Simulation summary

formula  symmetry  case  functional  remark  result  experiment
tetragonal W2MoPd3Si3  I4mm, tetragonal  -  optB88-vdW  -  D(E) averaged from about 0.2 eV below to about 0.2 eV above E_F 0.864 states/eV per atom  -
trigonal NbS2  P-3m1, trigonal  +1% biaxial strain in the (0001) plane  PBE+D3(BJ)  -  D(E) averaged from about 0.2 eV below to about 0.2 eV above E_F 0.583 states/eV per atom; mean Fermi velocity ⟨v_F⟩ 4.575 10⁵ m/s; ΔE vs. the undeformed cell 2.171 meV atom⁻¹; direction-averaged in-plane stress σ_ip (positive for tension) 1.919 GPa  -
tetragonal ordered Mn3In0.5Ga0.5C  P4/mmm, tetragonal  -  PBEsol  -  D(E) averaged from about 0.2 eV below to about 0.2 eV above E_F 0.771 states/eV per atom; near-E_F spin polarization -41.91 %; largest on-site spin moment 2.421 μ_B  -
orthorhombic W2Mo  Cmme, orthorhombic  +3.6% biaxial strain in the (001) plane  PBEsol  -  D(E) averaged from about 0.2 eV below to about 0.2 eV above E_F 0.523 states/eV per atom  -
rhombohedral Sn2PbSi  R3m, rhombohedral  -2% uniaxial strain along [0001]  r2SCAN  -  D(E) averaged from about 0.2 eV below to about 0.2 eV above E_F 0.086 states/eV per atom; ΔE vs. the undeformed cell 3.303 meV atom⁻¹; uniaxial stress (+ tensile, − compressive) -1.605 GPa  -
cubic CoNi3Al4  Im-3m, cubic  +1% biaxial strain in the (001) plane  PBEsol  -  D(E) averaged from about 0.2 eV below to about 0.2 eV above E_F 0.563 states/eV per atom; near-E_F spin polarization -18.24 %; largest on-site spin moment 0.577 μ_B; ΔE vs. the undeformed cell 1.130 meV atom⁻¹; direction-averaged in-plane stress σ_ip (positive for tension) 1.728 GPa  -
cubic CuAl2  Fm-3m, cubic  on the lattice of PtAl2  PBEsol  -  D(E) averaged from about 0.2 eV below to about 0.2 eV above E_F 0.298 states/eV per atom; mean Fermi velocity ⟨v_F⟩ 11.14 10⁵ m/s  -
monoclinic ordered Ga2S1.5Te1.5  C2/m, monoclinic  -  rVV10  -  D(E) averaged from about 0.2 eV below to about 0.2 eV above E_F 0.308 states/eV per atom  -
monoclinic Si5C3  Pm, monoclinic  at 3 GPa  SCAN  -  D(E) averaged from about 0.2 eV below to about 0.2 eV above E_F 0.220 states/eV per atom  -
orthorhombic SbNbH8  Cmmm, orthorhombic  -  PBE  -  D(E) averaged from about 0.2 eV below to about 0.2 eV above E_F 0.290 states/eV per atom  -
hexagonal CrPCl  P-6m2, hexagonal  at 2 GPa  rev-vdW-DF2  -  D(E) averaged from about 0.2 eV below to about 0.2 eV above E_F 0.744 states/eV per atom; near-E_F spin polarization 75.29 %; largest on-site spin moment 3.656 μ_B  -
ScP  P63/mmc  -  LDA  doubtful  D(E) averaged from about 0.2 eV below to about 0.2 eV above E_F 0.080 states/eV per atom  -
Fe2Pt3Pd3  P4mm  -  LDA  -  D(E) averaged from about 0.2 eV below to about 0.2 eV above E_F 1.205 states/eV per atom; near-E_F spin polarization -40.85 %; largest on-site spin moment 3.225 μ_B  -
trigonal Si2CGe  P3m1, trigonal  -3.6% uniaxial strain along [0001]  GFN1-xTB (tight binding)  -  D(E) averaged from about 0.2 eV below to about 0.2 eV above E_F 0.052 states/eV per atom; ΔE vs. the undeformed cell 16.52 meV atom⁻¹; uniaxial stress (+ tensile, − compressive) -8.799 GPa  -
Fe2Ni4GeSi  P4/mmm  +2% biaxial strain in the (001) plane  PBE  -  D(E) averaged from about 0.2 eV below to about 0.2 eV above E_F 1.044 states/eV per atom; near-E_F spin polarization -50.70 %; largest on-site spin moment 2.444 μ_B  -
ZnFeO2  P4/mmm  on the lattice of CdFeO2  LDA  -  D(E) averaged from about 0.2 eV below to about 0.2 eV above E_F 0.595 states/eV per atom; mean Fermi velocity ⟨v_F⟩ 3.473 10⁵ m/s; near-E_F spin polarization -58.07 %; largest on-site spin moment 2.717 μ_B  -
AlB3N2P2  P3m1  +1.2% biaxial strain in the (0001) plane  r2SCAN+D3(BJ)  -  D(E) averaged from about 0.2 eV below to about 0.2 eV above E_F 0.167 states/eV per atom; direction-averaged in-plane stress σ_ip (positive for tension) 5.543 GPa  -
Ir3RhAl4  Im-3m  -  PBE  doubtful  D(E) averaged from about 0.2 eV below to about 0.2 eV above E_F 0.277 states/eV per atom  -
orthorhombic Ru2AsS  Pmm2, orthorhombic  at 10 GPa  PBEsol+SOC  -  D(E) averaged from about 0.2 eV below to about 0.2 eV above E_F 0.515 states/eV per atom; mean Fermi velocity ⟨v_F⟩ 3.740 10⁵ m/s  -
tetragonal PtAl4  I4/m, tetragonal  -  r2SCAN  -  D(E) averaged from about 0.2 eV below to about 0.2 eV above E_F 0.363 states/eV per atom  -
hexagonal TaNb2N3  P-6m2, hexagonal  +1.5% biaxial strain in the (0001) plane  LDA  -  D(E) averaged from about 0.2 eV below to about 0.2 eV above E_F 0.112 states/eV per atom; ΔE vs. the undeformed cell 11.68 meV atom⁻¹; direction-averaged in-plane stress σ_ip (positive for tension) 11.65 GPa  -
Nb3Cl8  -  free-standing 2D crystal  PBE  doubtful: the average over energy may be far from the value at the Fermi level itself, and can even change the other way  D(E) averaged from about 0.2 eV below to about 0.2 eV above E_F 0.477 states/eV per atom  -
Mg3Sb2P4  P-43m  -  PBEsol  -  D(E) averaged from about 0.2 eV below to about 0.2 eV above E_F 0.230 states/eV per atom  -
cubic TcN  F-43m, cubic  -  PBEsol  -  D(E) averaged from about 0.2 eV below to about 0.2 eV above E_F 0.635 states/eV per atom; mean Fermi velocity ⟨v_F⟩ 2.476 10⁵ m/s  -
CdI2-type FeBr2  -  on the lattice of CoBr2  rev-vdW-DF2  -  D(E) averaged from about 0.2 eV below to about 0.2 eV above E_F 0.945 states/eV per atom; mean Fermi velocity ⟨v_F⟩ 1.228 10⁵ m/s; near-E_F spin polarization -100 %; largest on-site spin moment 3.450 μ_B  unstrained FeBr2 (P-3m1): ordered moment = 4.2 μB (for Fe, 4.2 K)
monoclinic RhAg2Cu2Al5  Cm, monoclinic  +1.5% shear strain between [001] and [010]  PBE  -  D(E) averaged from about 0.2 eV below to about 0.2 eV above E_F 0.262 states/eV per atom; ΔE vs. the undeformed cell 0.520 meV atom⁻¹; shear stress 0.699 GPa  -
InGaPSb  P3m1  +4.5% shear strain between [1-100] and [11-20]  r2SCAN+D4  -  D(E) averaged from about 0.2 eV below to about 0.2 eV above E_F 0.136 states/eV per atom  -
Hf3Pd  P63/mmc  at 5 GPa  r2SCAN  -  D(E) averaged from about 0.2 eV below to about 0.2 eV above E_F 0.984 states/eV per atom  -
rhombohedral Li3Ca3CdPb  R-3m, rhombohedral  -  PBEsol  -  D(E) averaged from about 0.2 eV below to about 0.2 eV above E_F 0.769 states/eV per atom  -
orthorhombic AuAg2In3  Fmm2, orthorhombic  -  PBEsol  doubtful  D(E) averaged from about 0.2 eV below to about 0.2 eV above E_F 0.305 states/eV per atom  -
monoclinic TiVS2Se2  P2/m, monoclinic  -  PBE+D3(BJ)  -  D(E) averaged from about 0.2 eV below to about 0.2 eV above E_F 0.567 states/eV per atom; near-E_F spin polarization 25.92 %; largest on-site spin moment 0.515 μ_B  -
AgCu2Ga  P4/mmm  -  LDA  -  D(E) averaged from about 0.2 eV below to about 0.2 eV above E_F 0.267 states/eV per atom; mean Fermi velocity ⟨v_F⟩ 10.55 10⁵ m/s  -